Calculations on Hf3Mo [Immm] with DFT (r2SCAN) yield a cell volume per atom of 20 Å3/atom.
Calculations on Ir2AlSi [Fm-3m] with DFT (r2SCAN) (remark: without LO-TO splitting) yield a maximum zone-center phonon frequency (no LO-TO splitting) of 330 1/cm.
Calculations on Pb2AlNbO6 [Fm-3m] with DFT (PBEsol) yield a C44 of 107.5 GPa, a Voigt-Reuss-Hill Poisson ratio ν_VRH of 0.280, an isotropic aggregate V_P of 5.980 km s⁻¹, a transverse acoustic velocity v_T in polycrystalline form of 3.305 km s⁻¹ and a Debye temperature from elastic constants of 479.2 K.
Calculations on MoPt8 [I4/mmm] with DFT (PBEsol) yield a DOS within ~0.2 eV of E_F of 0.988 states/eV per atom, a shear modulus (VRH average) of 97.42 GPa, a Young's modulus (Voigt–Reuss–Hill average) of 262.9 GPa, a C11 of 417.0 GPa, a C12 of 207.7 GPa and a C13 of 243.9 GPa.